MACE-MPA-0 (machine-learned potential) predicts that Hf2SiGeO8 (space group Immm, #71) (remark: doubtful: the cell and its end members may not have kept one structure) has an energy of mixing from HfSiO4 and HfGeO4 in the Cmmm structure of 1.320 meV/atom.